Crystal & Symmetry & System & Functional & Remark & Result \\
\hline
CuAlSiO$_4$ & #74 & - & HSE12s & - & computed energy gap 2.81 eV \\
CsK$_3$H$_4$S$_4$ & #160 & - & PBEsol+D3(BJ) & doubtful: it includes the strain energy of another functional's geometry & formation energy from the elements -0.86 eV per atom \\
ScNb$_2$Si$_2$ & #127 & - & PBEsol & - & electrical resistivity at 300 K 16.7 μΩ·cm \\
Ru2NiGa & P4/mmm & - & r²SCAN & - & formation energy from the elements -0.06 eV per atom \\
SnGe3C2 & P3m1 & at 7.5 GPa & PET-MAD-S 1.6 (machine-learned potential) & - & mean atomic volume 15.8 Å³ per atom \\
rhombohedral Ni$_3$C & - & +2% uniaxial deformation along [11$\bar{2}$0], cell otherwise fixed & HSEsol & - & density of states within about 0.2 eV of the Fermi energy 0.357 states/eV per atom; energy relative to the unstrained structure 3.407 meV per atom; longitudinal stress in uniaxial tension (+) or compression (−) 5.872 GPa \\
NaLiPd$_3$O$_4$ & #44 & - & HSE06 & - & computed energy gap 1.88 eV \\
SrCaFe$_4$Ge$_4$ & #65 & - & PBEsol+SOC & - & total magnetic moment per atom 0.76 μB per atom \\